{"compound": "C interstitial near the SiO2/4H-SiC(11-20) interface", "system": "0.9 Å into the 4H-SiC from interface 1, bonded to 1 C + 2 Si at charge +2, bonded to 1 C + 3 Si at charge -2", "method": "DFT-HSE06", "remark": "one site in one model; one charge is only metastable; a lower state of another sort isn't counted; not converged with the cell's size; this method missed its lab check", "thermodynamic transition level ε(-1/-2) relative to the 4H-SiC valence band maximum [eV]": 3.41, "depth of the -1/-2 charge transition level below the conduction band edge of 4H-SiC [eV]": -0.28, "thermodynamic charge-state transition energy (-1/-2) measured from the valence band top of amorphous SiO2 [eV]": 5.81, "separation between the amorphous SiO2 conduction-band edge and the -1/-2 trap level, EC − Et [eV]": 1.66}
{"compound": "O-vacancy defect near the Al2O3–4H-SiC(0001) interface", "system": "3.1 Å inside the a-Al2O3 layer, measured from interface 2 with the C-face (000-1) of 4H-SiC, site bonded to 3 Al atoms", "method": "DFT-r2SCAN", "remark": "one site in one model; a lower structure may be missing; the same calculation in HSE06 missed its lab check", "thermodynamic transition level ε(+2/+1) relative to the 4H-SiC valence band maximum [eV]": 0.54}